Gadolinium-155 Mössbauer spectra of GdRh4Cd in F-43m, cubic was studied in r2SCAN meta-GGA, where its gadolinium isomer shift δIS (rel. to source in SmPd3 matrix) equals 0.33 mm/s and its Mössbauer quadrupole coupling of gadolinium equals 0.00 mm/s. Within r2SCAN meta-GGA, RuRh6Pt5 in Immm, orthorhombic is found to have a theoretical bandgap energy of 0.00 eV. Rb2P3 in Fmmm was studied in r2SCAN+rVV10, where its electron mass parallel to the c-axis equals 0.32 m_e, its electron effective mass along b equals 0.98 m_e and its electron effective mass along the a axis equals 1.4 m_e. Within HSE06 hybrid DFT, C16H13ClO2S in P-1, triclinic is found to have a theoretical Eg^dir of 3.48 eV and a theoretical band gap including spin-orbit coupling of 3.48 eV. La3Y2In3 in Immm, orthorhombic was studied in r2SCAN meta-GGA, where its reflectivity at 450 nm equals 54 %, its reflectivity at 550 nm equals 61 %, its reflectivity at 633 nm equals 59 % and its reflectivity at 650 nm equals 59 %. Y2MoO4(SeO3)2 in P-1, triclinic was studied in r2SCAN meta-GGA, where its electron density-of-states effective mass equals 11 m_e, its conduction band effective density of states Nc at 300 K equals 9.1e+20 per cm³, its splitting between the lowest and second-lowest conduction bands equals 0.00 eV, its hole effective mass equals 11 m_e, its density-of-states mass md* for holes equals 9.7 m_e and its effective density of states for holes at T = 300 K equals 7.6e+20 per cm³. GaV2Te4 in C2/m, monoclinic was studied in r2SCAN+rVV10, where its number of 4s electrons per gallium atom in filled states equals 1.6, its DOS-weighted average of E − EF over occupied Ga 4s states equals -4.86 eV, its number of 4p electrons per gallium atom in filled states equals 1.6, its number of 3d electrons per vanadium atom in filled states equals 3.8, its DOS-weighted average of E − EF over occupied V 3d states equals -1.58 eV and its number of 5s electrons per tellurium atom in filled states equals 1.8. Within HSE06 hybrid DFT, Nd2TeO6 in P212121 (remark: 4f levels left out) is found to have a theoretical Eg^dir of 5.11 eV, a theoretical band gap including spin-orbit coupling of 5.05 eV and a theoretical spin-orbit-corrected direct band-gap energy of 5.11 eV. Cs3Pb2I5Cl2 in I4/mmm, tetragonal was studied in r2SCAN+rVV10, where its number of 5p electrons per cesium atom in filled states equals 6.0, its occupied Cs 5p band centre relative to the VBM equals -8.13 eV, its number of 6s electrons per lead atom in filled states equals 2.0, its occupied Pb 6s band centre relative to the VBM equals -7.02 eV, its number of 6p electrons per lead atom in filled states equals 1.6 and its number of 5p electrons per iodine atom in filled states equals 5.5. Within r2SCAN+rVV10 shifted to the HSE06 gap, TlAlBr4 in P2/c, monoclinic is found to have a long-wavelength refractive index of 1.89, an optical dielectric constant of 3.56, a refractive index at 589 nm of 1.93, a long-wavelength birefringence of 0.033, a birefringence (λ = 589 nm) of 0.037 and an Abbe number of 27. C16H12 in P2_1/c, monoclinic was studied in r2SCAN+rVV10, where its dE_g/dP equals -74.0 meV/GPa, its theoretical bandgap volume deformation potential αV equals 0.86 eV, its theoretical derivative of the smallest direct gap with respect to ln V equals 0.51 eV and its B equals 11.6 GPa. Within HSE06 hybrid DFT, FeAu2F8 in P2_1/c, monoclinic is found to have a maximum absolute local magnetic moment on Fe (atomic-sphere integration) of 4.05 μB and a maximum absolute local magnetic moment on Au (atomic-sphere integration) of 0.25 μB. Within r2SCAN+U, BiNiRhO6 in P4_2nm, tetragonal is found to have an EFG Vzz (Bi) of 19.4 ×10²¹ V/m², a Bi quadrupolar asymmetry parameter ηQ of 0.20, a Bi NQCC (absolute value) of 198 MHz, a highest zero-field quadrupole resonance frequency of the Bi nuclei of 32.9 MHz, an EFG Vzz (Ni) of -1.13 ×10²¹ V/m² and a Ni quadrupolar asymmetry parameter ηQ of 0.34. Within r2SCAN meta-GGA, MgIn2HfO6 in R3 is found to have an elastic stiffness C15 of -4.5 GPa. Iridium-193 Mössbauer spectra of TaIrSi in P2_1/m, monoclinic was studied in r2SCAN meta-GGA, where its mean IS (vs. metallic Ir) equals 0.05 mm/s. TlGe2VBr8 in P-3, trigonal was studied in r2SCAN+U+rVV10, where its V/N equals 29.4 Å3/atom. Within r2SCAN meta-GGA, CrMn5Fe2 in I4/mmm, tetragonal is found to have a net magnetic moment μ of 1.35 μB per atom. SrCu3Zn in Imma, orthorhombic was studied in r2SCAN meta-GGA, where its EFG Vzz (Sr) equals -2.65 ×10²¹ V/m², its Sr quadrupolar asymmetry parameter ηQ equals 0.13, its Sr NQCC (absolute value) equals 19.6 MHz, its highest zero-field quadrupole resonance frequency of the Sr nuclei equals 3.26 MHz, its EFG Vzz (Zn) equals -7.42 ×10²¹ V/m² and its Zn quadrupolar asymmetry parameter ηQ equals 0.09. Within r2SCAN+rVV10, RbBaNpS4 in I4mm is found to have a net magnetic moment μ of 0.00 μB per atom. Within r2SCAN meta-GGA, CrFe2GaN in C2/m, monoclinic is found to have an average net Bader charge per Cr atom of 0.86 e, an average net Bader charge per Fe atom of 0.53 e, an average net Bader charge per Ga atom of -0.34 e and an average net Bader charge per N atom of -1.58 e. Within r2SCAN shifted to the HSE06 gap, AgZrF5 in Immm, orthorhombic is found to have a long-wavelength refractive index of 1.50, an optical dielectric constant of 2.24, a refractive index at 589 nm of 1.51, a long-wavelength birefringence of 0.061, a birefringence (λ = 589 nm) of 0.066 and an Abbe number of 56. Within r2SCAN meta-GGA, LaPt2SnSi in P4/nmm, tetragonal is found to have an average volume of lanthanum atoms by Bader partitioning of 20.9 Å3, an average volume of platinum atoms by Bader partitioning of 24.1 Å3, an average volume of tin atoms by Bader partitioning of 20.3 Å3 and an average volume of silicon atoms by Bader partitioning of 12.2 Å3. Within r2SCAN meta-GGA, double perovskite Ca2LaNbO6 is found to have an energy spacing of the two uppermost valence bands of 0.00 eV. LaTh3Se4 in Cmmm, orthorhombic was studied in r2SCAN+rVV10, where its V/N equals 26.4 Å3/atom. C6H14Cl2FeNO5 in P-1, triclinic was studied in r2SCAN+rVV10, where its EFG Vzz (N) equals -3.09 ×10²¹ V/m², its N quadrupolar asymmetry parameter ηQ equals 0.09, its N NQCC (absolute value) equals 1.53 MHz, its highest zero-field quadrupole resonance frequency of the N nuclei equals 1.18 MHz, its EFG Vzz (Fe) equals 1.57 ×10²¹ V/m² and its Fe quadrupolar asymmetry parameter ηQ equals 0.56. Li2PdH4 in I4/mmm, tetragonal was studied in r2SCAN meta-GGA, where its electron density-of-states effective mass equals 0.58 m_e, its conduction band effective density of states Nc at 300 K equals 1.1e+19 per cm³, its hole effective mass equals 1.4 m_e, its density-of-states mass md* for holes equals 3.6 m_e, its effective density of states for holes at T = 300 K equals 1.7e+20 per cm³ and its energy spacing of the two uppermost valence bands equals 0.47 eV. Within r2SCAN meta-GGA, MgZrAuIn in Pmmm, orthorhombic is found to have a theoretical band gap including spin-orbit coupling of 0.00 eV. CuTi4S8 in F-43m was studied in r2SCAN meta-GGA, where its EFG Vzz (Cu) equals 0.00 ×10²¹ V/m², its EFG Vzz (Ti) equals 1.60 ×10²¹ V/m², its Ti quadrupolar asymmetry parameter ηQ equals 0.00, its Ti NQCC (absolute value) equals 9.58 MHz and its highest zero-field quadrupole resonance frequency of the Ti nuclei equals 2.05 MHz. Sr2MgF6 in P2_1/c, monoclinic was studied in r2SCAN meta-GGA, where its Pugh's ratio B/G equals 1.80, its P-wave velocity VP equals 4.41 km/s, its transverse elastic wave velocity vt equals 2.49 km/s, its average acoustic velocity equals 2.77 km/s, its Debye temperature (ΘD) equals 337 K and its amorphous limit of the lattice thermal conductivity equals 0.87 W/(m·K). Within r2SCAN meta-GGA, Ca2AcRuO6 in Pc is found to have a V/N of 13.6 Å3/atom. Fe3Pt5 in Cmmm, orthorhombic was studied in r2SCAN meta-GGA, where its compression modulus equals 230 GPa. BaFeBr4 in I4122 was studied in r2SCAN+U+rVV10 shifted to the HSE06 gap, where its ordinary refractive index at 589 nm equals 1.78 and its index of refraction for c-polarized light (589 nm) equals 1.83.